Calculated properties

| Crystal | Space group | Theory | Calculated band gap [eV] |
|---|---|---|---|
| WFe5B2 | I4/mcm, #140 | r²SCAN | 0.0 |